Formula; Space group; Case; Method; Remark; Result
diamond cubic Si; Fd-3m; S on Si's site next to interstitial N, charge +1, atom: S with 3 Si at 2.30 to 2.33 Å, part of the defect; r2SCAN ΔSCF; "such values missed their lab check, which had only other elements; one k-point can split like atoms by about 0.3 eV"; initial-state part of the S 2p shift (relative to S on Si's site at charge 0) 0.15 eV
2H-WS2; P63/mmc; vacancy of W, 2H polytype, at the measured lattice, charge 0, atom: S with 2 W at 2.34 to 2.39 Å, 2.4 Å from the defect; r2SCAN ΔSCF; such values missed their lab check, which had only other elements; initial-state part of the S 2p shift (relative to the perfect crystal) -0.75 eV